free-standing (101) slab of polar orthorhombic (Pca21) ZrO₂ with 8 cation layers, c-axis polarization, 4 H₂O added to each side of the slab, in-plane cell area 37 Å²
functional: r²SCAN+rVV10
remark: not checked against measurements; includes the effect of the field from its faces' net charge; it may have no barrier to the lower form; only metastable
surface excess energy per unit area relative to the parent crystal and gaseous H₂O at 0 K, averaged over both sides: -0.316 J m⁻²
energy measured from the monoclinic (P21/c) bulk and a reservoir of free H₂O at 0 K: -56.7 meV per cation
ΔE above the lowest-energy configuration found for the same film: 53 meV per cation

a free-standing (111) film of 5 cation layers cut from polar orthorhombic (Pca21) HfO2, polar axis c, with 3 H2O taken up on each face per 45 Å² cell
functional: one-shot HSE06 on r²SCAN+rVV10 orbitals and geometries
remark: not checked against measurements; includes the effect of the field from its faces' net charge
surface excess energy per unit area relative to the parent crystal and gaseous H₂O at 0 K, averaged over both sides: 0.119 J m⁻²
energy measured from the monoclinic (P21/c) bulk and a reservoir of free H₂O at 0 K: 105.2 meV per cation

free-standing (111) slab of polar orthorhombic (Pca21) Hf₀.₅Zr₀.₅O₂ with 5 cation layers, polar c axis, alternating Hf and Zr planes, 1×2 supercell, 3 OH⁻ adsorbed on the positive surface and 3 H⁺ on the negative surface per 91 Å² cell
functional: r²SCAN+rVV10
remark: not checked against measurements; includes the effect of the field from its faces' net charge
surface excess energy per unit area relative to the parent crystal and gaseous H₂O at 0 K, averaged over both sides: 1.109 J m⁻²
energy measured from the monoclinic (P21/c) bulk and a reservoir of free H₂O at 0 K: 352.9 meV per cation
ΔE_rxn per pair of charges added to the faces (clean-slab reference, H₂O consumed, exothermic if negative): -2.090 eV